Calculated properties

| Formula | Space group | Functional | Result |
|---|---|---|---|
| Ba2CaCu2MoO8 | P4/mmm | DFT (r2SCAN) | nearest-neighbour Mo–O distance 1.87 angstrom; nearest-neighbour Cu–O distance 1.94 angstrom; nearest-neighbour Ca–O distance 2.48 angstrom; nearest-neighbour Ba–O distance 2.76 angstrom |
| CuInSeS | #9 | r2SCAN shifted to the HSE06 gap | n(589 nm, E ⊥ ab) 2.98; refractive index along the b axis at 589 nm 3.04; RI at 589 nm (along a) 3.04 |
| Ag2Zn5Ga5 | C2/m | DFT (r2SCAN) | volume-normalized absorption cross section of a small nanosphere in water (400–700 nm) 4.8 μm²/μm³; volume-normalized absorption cross section of a small nanosphere in water (700–1350 nm) 1.5 μm²/μm³ |
| NdNiGa4 | #63 | DFT (r2SCAN) | modulus of rigidity (G) 51.8 GPa; elastic modulus (E) 131 GPa; Poisson's ratio ν 0.26; mass density 7.59 g/cc; K 91.0 GPa; universal elastic anisotropy (AU) 0.17 |